First-principles data

Crystal  Space group  System  Functional  Remark  Formation enthalpy [eV]
Mo3S3SeTe2  Cm, monoclinic  neutral Te on the S site (site 2 of 2), 36-atom cell, from the pure elements  LDA  doubtful: it includes the strain energy of another functional's geometry  1.64
lanthanum niobate  P2/c, monoclinic  neutral Cu in an interstitial position, 24-atom cell, from the pure elements  r²SCAN  doubtful: it includes the strain energy of another functional's geometry  3.77